Calculated properties

PBEsol on HSE06 geometries gives a C substitutional on O adjacent to a Zn substitutional on Al in sapphire (Al$_{2}$O$_{3}$) (charge +2, spin 1/2, about C1 symmetry, nucleus: Al with 5 O at 1.84 to 1.99 Å and 1 C at 2.18 Å, 2.18 Å from the atom with the most spin) a ²⁷Al C$_{Q}$ of 5.05 MHz and a Voronoi spin population of the atom of 0.030 electrons.

DD-PBE0 on HSE06 geometries gives an Ir substitutional on Al in w-AlN (charge -1, spin 3/2, about C3v symmetry, nucleus: Al with 4 N at 1.84 to 1.91 Å, 3.01 Å from the atom with the most spin, mean of 3 alike) a ²⁷Al C$_{Q}$ of -4.61 MHz and a Voronoi spin population of the atom of 0.013 electrons.